Computed values

When strontium lead sulfide (SrPbS2) (R-3m) is calculated with an optimally tuned hybrid (PBE-based), the SR exact-exchange weight from optimal tuning is 26.0 % and the Wannier function spread (tuning orbital) is 3.24 Å².

We ran an optimally tuned hybrid (PBE-based) on rhombohedral CsPbF3 and found that its SR exact-exchange weight from optimal tuning is 36.7 % and its Wannier function spread (tuning orbital) is 2.76 Å².

When Hg2InSe3I (P2_1) is calculated with an optimally tuned hybrid (PBE-based), the SR exact-exchange weight from optimal tuning is 38.4 % and the Wannier function spread (tuning orbital) is 2.41 Å².

When RbI2 (P-1) is calculated with an optimally tuned hybrid (PBE-based), the SR exact-exchange weight from optimal tuning is 61.7 % and the Wannier function spread (tuning orbital) is 2.41 Å².

When potassium silver oxide (KAgO) (I4/mmm) is calculated with an optimally tuned hybrid (PBE-based), the SR exact-exchange weight from optimal tuning is 21.2 % and the Wannier function spread (tuning orbital) is 1.18 Å².

When copper scandium sulfide (CuScS2) (P3m1) is calculated with an optimally tuned hybrid (PBE-based), the SR exact-exchange weight from optimal tuning is 29.0 % and the Wannier function spread (tuning orbital) is 2.20 Å².

We ran an optimally tuned hybrid (PBE-based) on Ba2SeCl2 (P-3m1) and found that its SR exact-exchange weight from optimal tuning is 39.0 % and its Wannier function spread (tuning orbital) is 4.26 Å².

When yttrium bismuth aluminum selenide (YBiAl2Se6) (Pm) is calculated with an optimally tuned hybrid (PBE-based), the SR exact-exchange weight from optimal tuning is 27.3 % and the Wannier function spread (tuning orbital) is 2.64 Å².

We ran an optimally tuned hybrid (PBE-based) on magnesium cadmium sulfide (MgCdS2) (P3m1) and found that its SR exact-exchange weight from optimal tuning is 31.4 % and its Wannier function spread (tuning orbital) is 2.58 Å².

We ran an optimally tuned hybrid (PBE-based) on CaZnSn (F-43m) and found that its SR exact-exchange weight from optimal tuning is 17.2 % and its Wannier function spread (tuning orbital) is 4.94 Å².

We ran an optimally tuned hybrid (PBE-based) on KBaInAs2 (Ima2) and found that its SR exact-exchange weight from optimal tuning is 26.0 % and its Wannier function spread (tuning orbital) is 3.57 Å².

We ran an optimally tuned hybrid (PBE-based) on Ba2ZnTeO6 (Fm-3m) and found that its SR exact-exchange weight from optimal tuning is 24.4 % and its Wannier function spread (tuning orbital) is 1.32 Å².

We ran an optimally tuned hybrid (PBE-based) on K2PdBr3F (Amm2) and found that its SR exact-exchange weight from optimal tuning is 42.1 % and its Wannier function spread (tuning orbital) is 1.69 Å².

When NaGe3P3 (Pmc2_1) is calculated with an optimally tuned hybrid (PBE-based), the SR exact-exchange weight from optimal tuning is 22.6 % and the Wannier function spread (tuning orbital) is 5.37 Å².

We ran an optimally tuned hybrid (PBE-based) on GaGeP (Pmn2_1) and found that its SR exact-exchange weight from optimal tuning is 27.8 % and its Wannier function spread (tuning orbital) is 2.30 Å².

We ran an optimally tuned hybrid (PBE-based) on Li2TiGeB2O8 (I-4) and found that its SR exact-exchange weight from optimal tuning is 32.0 % and its Wannier function spread (tuning orbital) is 1.82 Å².

When sodium lithium gallium telluride (Na2LiGa3Te6) (I-42d) is calculated with an optimally tuned hybrid (PBE-based), the SR exact-exchange weight from optimal tuning is 35.5 % and the Wannier function spread (tuning orbital) is 3.14 Å².

When potassium actinium sulfide (KAcS2) (R-3m) is calculated with an optimally tuned hybrid (PBE-based), the SR exact-exchange weight from optimal tuning is 35.5 % and the Wannier function spread (tuning orbital) is 2.38 Å².

We ran an optimally tuned hybrid (PBE-based) on defect chalcopyrite HgGa2Se4 and found that its SR exact-exchange weight from optimal tuning is 28.5 % and its Wannier function spread (tuning orbital) is 2.67 Å².

We ran an optimally tuned hybrid (PBE-based) on lead copper scandium sulfide (PbCuScS3) (Cmcm) and found that its SR exact-exchange weight from optimal tuning is 24.3 % and its Wannier function spread (tuning orbital) is 3.09 Å².

We ran an optimally tuned hybrid (PBE-based) on rutile SnO2 (P4_2/mnm) and found that its SR exact-exchange weight from optimal tuning is 25.4 % and its Wannier function spread (tuning orbital) is 0.87 Å².

We ran an optimally tuned hybrid (PBE-based) on tetragonal double perovskite Sr2GaSbO6 and found that its SR exact-exchange weight from optimal tuning is 26.8 % and its Wannier function spread (tuning orbital) is 1.05 Å².

When defect chalcopyrite HgGa2S4 (I-4) is calculated with an optimally tuned hybrid (PBE-based), the SR exact-exchange weight from optimal tuning is 26.2 % and the Wannier function spread (tuning orbital) is 2.33 Å².

When PdSeO3 (C2/m) is calculated with an optimally tuned hybrid (PBE-based), the SR exact-exchange weight from optimal tuning is 24.2 % and the Wannier function spread (tuning orbital) is 0.96 Å².

We ran an optimally tuned hybrid (PBE-based) on lithium magnesium tin sulfide (Li2MgSnS4) (I-4) and found that its SR exact-exchange weight from optimal tuning is 34.7 % and its Wannier function spread (tuning orbital) is 1.88 Å².

When ZnGaSbTe (R3m) is calculated with an optimally tuned hybrid (PBE-based), the SR exact-exchange weight from optimal tuning is 24.6 % and the Wannier function spread (tuning orbital) is 4.26 Å².

When K3Ba3AsP2 (P-62m) is calculated with an optimally tuned hybrid (PBE-based), the SR exact-exchange weight from optimal tuning is 21.9 % and the Wannier function spread (tuning orbital) is 3.76 Å².

We ran an optimally tuned hybrid (PBE-based) on Sb2SiO5 (C2/c) and found that its SR exact-exchange weight from optimal tuning is 24.0 % and its Wannier function spread (tuning orbital) is 0.90 Å².

When TeSe (P3_221) is calculated with an optimally tuned hybrid (PBE-based), the SR exact-exchange weight from optimal tuning is 23.4 % and the Wannier function spread (tuning orbital) is 3.78 Å².

We ran an optimally tuned hybrid (PBE-based) on scandium gallium oxide (ScGa3O6) (R3) and found that its SR exact-exchange weight from optimal tuning is 25.6 % and its Wannier function spread (tuning orbital) is 1.04 Å².

We ran an optimally tuned hybrid (PBE-based) on palladium molybdenum oxide (PdMo2O7) (P1) and found that its SR exact-exchange weight from optimal tuning is 26.5 % and its Wannier function spread (tuning orbital) is 2.18 Å².

We ran an optimally tuned hybrid (PBE-based) on YAlGeO5 (Pbam) and found that its SR exact-exchange weight from optimal tuning is 31.5 % and its Wannier function spread (tuning orbital) is 1.26 Å².